First-principles data

Task: estimate the DFT-HSE06 result for Al4CO4 (Cmc2_1) (+2.25% [001] uniaxial strain).
Answer: longest C–neighbour distance in the first coordination sphere 1.962 Å and average transverse strain -0.644 %

Task: estimate the evGW0@r2SCAN result for Zn3InAlS6 (R3m).
Answer: calculated E_gap 0.96 eV

Task: estimate the r2SCAN-L result for Mo2IrSi3 (P4/mmm).
Answer: mean density of states in a window of roughly ±0.2 eV centred on EF 0.629 states/eV per atom

Task: estimate the r2SCAN+D3(BJ) result for InGaSb2O8 (P-1).
Answer: hole effective mass mh* harmonically averaged over directions 1.480 m_e, highest Γ-point phonon frequency of the simulation cell 797.5 cm⁻¹ and mixing energy relative to GaSbO4 and InSbO4 in the P21/c structure 15.37 meV atom⁻¹

Task: estimate the evGW0@r2SCAN result for fluorite-type MgF2.
Answer: calculated Eg (direct) 12.00 eV
As measured, MgF2 (P42/mnm) has a band gap of 12.2 eV.

Q: What does vdW-DF3-opt1 give for HfTiNbCu (P4mm)?
A: The cell volume per atom is 16.6 Å^3/atom.

Task: estimate the TPSSh result for orthorhombic CuGeO3 (Pmma) (remark: not the ground state).
Answer: net magnetization 0.20 μB per atom

Task: estimate the DFT-PBEsol result for MgAl5 (P-62m).
Answer: electron-phonon resistivity at 300 K 4.3 μΩ-cm

Q: What does G0W0+BSE give for Mg3Zn2O5 (R-3m) (external pressure of 6 GPa)?
A: The lowest direct exciton binding energy is 0.447 eV and the index of refraction at 589 nm (excitons included) is 1.881.

Task: estimate the DFT-r2SCAN result for ScTiRe4 (F-43m).
Answer: cell volume per atom 16.6 Å^3/atom

Q: What does DFT-HSE06 give for Mg2SnGeAs4 (I-4) (remark: doubtful: it includes the strain energy of another functional's geometry)?
A: The mixing energy relative to MgGeAs2 and MgSnAs2 in the I-42d structure is 3.446 meV atom⁻¹.

Q: What does DFT-HSE06 give for LaCuOS (P4/nmm)?
A: The ΔHf is -2.23 eV/atom.

Q: What does r2SCAN+SOC give for In2Ga3P3Bi2 (R3m) (constrained to the In2Ga3As3Bi2 lattice)?
A: The mean density of states in a window of roughly ±0.2 eV centred on EF is 0.124 states/eV per atom.

Q: What does DFT-HSE06 give for MgZn2C3N6 (C2/m) (remark: doubtful: it includes the strain energy of another functional's geometry)?
A: The mixing energy relative to MgCN2 and ZnCN2 in the R-3m structure is 0.188 meV atom⁻¹.

Task: estimate the PET-MAD-S 1.6+D3(BJ) (machine-learned potential) result for LaH2Br (R-3m) (remark: without LO-TO splitting).
Answer: maximum zone-center phonon frequency (no LO-TO splitting) 1088 cm⁻¹

Q: What does r2SCAN+D4+SOC give for wurtzite InSb (+1.5% [0001] uniaxial strain)?
A: The strain energy Es is 1.947 meV atom⁻¹ and the uniaxial stress σ (positive in tension) is 1.192 GPa.